Simulation summary

crystal	case	theory	remark	result
dried non-crystalline SiO<sub>2</sub> with strained, surface-exposed Si and free OH at an areal density of 1.4 nm⁻²	O atom (in C7H6O; bonded to C, and to Si of the surface) of reacted benzaldehyde (inserted into a surface Si-O bond), adsorbate coverage of 0.69 per nm²	r²SCAN ΔSCF on r²SCAN+rVV10 geometries	not checked against measurements; one small patch, and a learned potential made the glass; the surface is metastable, as it has a lower form; other products may be lower	core-level O 1s binding-energy shift (relative to O bonded to C in gaseous benzaldehyde) 0.57 eV; initial-state part of the O 1s shift (relative to O bonded to C in gaseous benzaldehyde) 0.76 eV; final-state (screening) part of the O 1s shift (relative to O bonded to C in gaseous benzaldehyde) -0.19 eV
F-adsorbed Mo(110) (θ = 28.6 F/nm², initially adsorbate-free surface)	reaction HF(g) → F(surface) + 1/2 H2(g), surface unit cell of 0.84 nm²	RPBE//r²SCAN+rVV10	r2SCAN+rVV10 missed its lab check; a rebuilt layer, which a real surface needn't reach	mean differential reaction energy over the range from zero to this coverage -0.37 eV
the aqueous cleavage of the Si-H bond of Si(OH)F2-H by HF2⁻	3 further explicit waters, etchant at 1 mol/L, associative path	PBE0-D3(BJ)/SMD//B3LYP-D4	this method missed its lab check; the change with temperature is unreliable	log10 of the per-bond transition state theory rate in s⁻¹ at 80 °C in 1 M etchant 5.2
amorphous oxide with a metal composition of In:Ga:Zn = 2:1:2	In atom (bonded to 5 O; 2.89 Å from the defect) at an O vacancy holding one H (charge +1; as H on metal; the missing O was bonded to 1 In, 1 Ga and 2 Zn; nearest metals Zn at 2.0 Å, Zn at 2.0 Å, Ga at 2.2 Å, In at 2.9 Å and Zn at 3.1 Å)	DFT (r2SCAN)	such values missed their lab check, which had only other elements; a learned potential made the glass; includes a lasting rearrangement of the glass	C_Q (e²qQ/h) of ¹¹⁵In 225 MHz; EFG asymmetry parameter η 0.65
uncovered (111) face of iridium	Si atom (in SiH; bonded to H, and to 3 Ir of the surface) of reacted SiH4 (split into SiH (on Ir) and 3 × H (on Ir)), adsorbate coverage of 0.98 per nm²	r²SCAN ΔSCF on r²SCAN+rVV10 geometries	not checked against measurements; other products may be lower	Si 2p3/2 BE shift from Si with 4 bonded H neighbors in SiH<sub>4</sub> vapor (WF of the adsorbate-free surface added) -1.68 eV; initial-state Si 2p3/2 CLS vs Si bonded to 4 H in SiH<sub>4</sub>(g), after adding Φ of the adsorbate-free surface 2.08 eV; screening contribution to the Si 2p3/2 binding energy shift with respect to Si bound to 4 H in gaseous SiH<sub>4</sub>, with the work function of the adsorbate-free surface added -3.76 eV
SiMe3F adsorbed on Ru(0001), with a full layer of H in fcc hollows	not dissociated, surface concentration 0.99E14 cm-2	vdW-DF2	not checked against measurements	adsorption energy E<sub>ads</sub> (negative = exothermic) -0.34 eV
the gas-phase oxidative addition RhCl(PF3)2 + CH3CH2I → Rh(C2H5)ClI(PF3)2	-	ωB97X-D3(BJ)	-	Rh Hirshfeld charge (product) 0.21 e
Σ19 (116)[1-10] symmetric tilt grain boundary in bcc V	-	LDA + Landauer transport	the same calculation in r2SCAN missed its lab check; its magnetic state is unsure; may not be converged	resistance-area product 0.564 fΩ m²; average reflection probability R 55.9 %; area-normalized Landauer conductance 0.9913 ×10¹⁵ S/m²
clean (110) facet of W	reaction Hf(NEtMe)4 → C12H31HfN4* + H* (by C-H scission; Hf(NEtMe)4 = tetrakis(ethylmethylamido)hafnium) at a full inhibitor layer of bis(dimethylamino)dimethylsilane (bound by SiMe2(NMe2)2 → SiC4H12N* + C2H6N*; 1.3 per nm²), less one molecule per cell,, surface cell area 1.48 nm², p = 10 Pa	transition-state theory on rev-vdW-DF2//r²SCAN+rVV10	not checked against measurements; with estimated vibrations	log10 of the site-normalized net reaction rate in s⁻¹ at 150 °C, with competing channels neglected 4.1; log10 of the site-normalized net reaction rate in s⁻¹ at 250 °C, with competing channels neglected 4.1; log10 of the site-normalized net reaction rate in s⁻¹ at 350 °C, with competing channels neglected 4.0
a stack of MoSe2, WSe2 and WSe2 (bottom to top) in AbA BcB CaC stacking	sites lettered from the bottom, anions in capitals, strained to a common lattice	rev-vdW-DF2	not checked against measurements	separation of the closest atomic planes of layers 1 and 2 (numbered bottom to top) 3.170 Å; separation of the closest atomic planes of layers 2 and 3 (numbered bottom to top) 3.184 Å
free-standing pristine h-BN monolayer with one Mo adatom	adsorption geometry, 72-atom sheet under periodic boundary conditions	HSE06+rVV10 on r²SCAN+rVV10 geometries	-	HOMO energy referenced to vacuum at the atom-bearing face -4.53 eV; LUMO level, with the atom-side vacuum level as zero -1.79 eV
gas-phase reaction Ir(Me-amd)(C2H4)2 → Ir(C2H4)2 + Me-amd	Me-amd: N,N'-dimethylacetamidinato	a collision-limit estimate on CCSD(T)//PBE0-D3(BJ)	not checked against measurements; the program warned about an electronic state	log₁₀ of the upper-bound high-pressure-limit rate coefficient in s⁻¹ at 200 °C -20.8; log₁₀ of the upper-bound high-pressure-limit rate coefficient in s⁻¹ at 300 °C -13.6; log₁₀ of the upper-bound high-pressure-limit rate coefficient in s⁻¹ at 400 °C -8.6
amorphous In-Ga oxide (In:Ga = 1:5)	O atom (bonded to 1 In and 2 Ga; 3.21 Å from the defect) at an O vacancy holding one H (charge -1; as H on metal; the missing O was bonded to 1 In and 2 Ga; nearest metals Ga at 1.9 Å, In at 2.0 Å, Ga at 2.4 Å, Ga at 3.4 Å and Ga at 3.6 Å)	LAK on r²SCAN geometries	such values missed their lab check; a learned potential made the glass; metals trap two of the electrons, and in HSE06 such forms are almost never as stable as charge +1	¹⁷O quadrupole coupling C_Q (eQV_zz/h) 5.27 MHz
first intermediate in the aqueous cleavage of the Si-Si bond of Si(SiH3)(CH3)(OH)-SiH3 (a cluster model of silicon with carbon) by F⁻	3 further explicit waters, etchant at 1 mol/L, associative path; at this point: adduct	ωB97M-V/SMD//B3LYP-D4	-	Si-Si Wiberg bond order (bond to the leaving group) 0.93; IAO charge on the central Si atom 0.97 e; IAO atomic charge on the departing Si atom 0.32 e; Wiberg bond index of the newly formed Si–F bond 0.37
bare Rh(111) facet	reaction HfCl4 → HfCl3* + Cl* (dissociative adsorption), surface cell area 0.99 nm²	r²SCAN+rVV10	r2SCAN+rVV10's magnetism here may be an artefact	q<sub>B</sub>(reacting Rh, TS) -0.08 e; q<sub>B</sub>(reacting Hf, TS) 2.12 e; q<sub>B</sub>(reacting Cl, TS) -0.49 e
amorphous oxide with a metal composition of In:Ga:Zn = 4:2:3	O atom (bonded to 2 In, 1 Ga and 1 Zn; 3.07 Å from the defect) at an O vacancy holding two H (charge +2; as one H on metal and a hydroxyl; the missing O was bonded to 3 In; nearest metals In at 2.1 Å, In at 2.5 Å, Zn at 2.8 Å, In at 2.9 Å and Zn at 3.4 Å)	LAK on r²SCAN geometries	such values missed their lab check; a learned potential made the glass	¹⁷O quadrupole coupling C_Q (eQV_zz/h) 2.57 MHz